LC-ωPBE-D3(BJ)/SMD//B3LYP-D4 gives OH⁻ attack on SiHF₂-H in water leading to Si–H cleavage (3 further explicit waters, etchant at 1 mol/L, associative path) (remark: this method missed its lab check) a G_rel of the reactant complex (RC) at 25 °C, with the infinitely separated reactants set to zero of 32.5 kJ/mol, a G(first intermediate, adduct) − G(separated reactants) at 25 °C of -58.3 kJ/mol, a Gibbs free energy of TS2 (Si–H bond cleavage) relative to the separated reactants at 25 °C of 26.3 kJ/mol, a Gibbs free energy change at 25 °C from the separated reactants to the second intermediate, with the bond broken and a new group bonded to the central atom of 19.8 kJ/mol and a Gibbs free energy of the product complex relative to the separated reactants at 25 °C of -145.0 kJ/mol.